Formula	Symmetry	Case	experimental value	Theory	Remark	Result
SnPS3	-	2D form	-	vdW-DF	-	ionization energy 5.85 eV
La4SbTe3	C2/m	-	-	DFT (PBEsol)	-	lattice constant a 7.869 Å; lattice constant b 4.527 Å; lattice constant c 15.01 Å; density 6.690 g/cm³; mean distance to the nearest neighbour 3.192 Å; mean distance from Sb to its 6 nearest neighbours 3.182 Å
Mo5Ag	P2/m	(100) surface, 8.0 Å film	-	DFT (PBEsol)	-	surface energy 3.01 J/m²
AgGa2Al5	C2/m, #12	-	-	r2SCAN meta-GGA	-	lattice constant a 7.994 Å; lattice constant b 8.111 Å; lattice constant c 5.673 Å
chalcopyrite AGS	I-42d, #122	-	band gap = 2.62 eV (298 K)	r2SCAN meta-GGA	-	computed band gap 1.54 eV
Nb2V3Al	P63/mmc, #194	-	-	PET-MAD-S 1.6 (machine-learned potential)	-	shear modulus (Hill average) 52.56 GPa; Young's modulus (Hill average) 141.0 GPa; elastic constant C11 202.4 GPa; elastic constant C12 127.9 GPa; elastic constant C13 102.4 GPa; elastic constant C33 262.4 GPa
ordered Ta0.5Nb0.5W3	Imm2, #44	(100) slab, d_slab = 7.9 Å	-	BEEF-vdW	doubtful: it includes the strain energy of another functional's geometry	surface energy 3.91 J/m²
HfSi2 (hafnium disilicide)	P6222, #180	-	-	MS-B86bl	-	density of states within about 0.2 eV of the Fermi level 0.349 states/eV per atom
CoNi2Sn4	R-3m, #166	aluminum on the nickel site, with 25% aluminum	-	revTPSS	-	density of states within about 0.4 eV of the Fermi level 0.542 states/eV per atom
Ga5AlAs3Sb3	Cm, #8	selenium on the arsenic site (site 3 of 3), 1/9 substitution	-	r2SCAN meta-GGA	-	substitution energy 0.51 eV
Zn2ZrGe2	Cmcm, #63	(110) slab, d_slab = 11.2 Å	-	SG4	-	work function 4.43 eV
V2CGe MAX phase	-	(11-20) slab, d_slab = 7.4 Å	-	GAM	-	work function 3.98 eV